At the r2SCAN+rVV10 level, (001)-oriented polar orthorhombic Hf₀.₅Zr₀.₅O₂ (space group Pca2_1) between short-circuited tantalum-terminated TaN(111) electrodes (8 cation planes thick, ordered alloy, rock-salt TaN strained to fit the film, abrupt single-domain model, polarization counted from cubic fluorite, with 1/2 O removed and 1/2 N added for each outermost cation at its top interface, polarized toward the top interface, at the interface that the polarization points away from) (remark: not checked against measurements; an electrode reconstructed) shows an areal density of Hf(film)–Ta(electrode) contacts of 13.9 per nm², a minimum distance between Hf in the film and Ta in the electrode of 2.93 Å and a mean contact distance d(Hf_film–Ta_electrode) of 3.52 Å.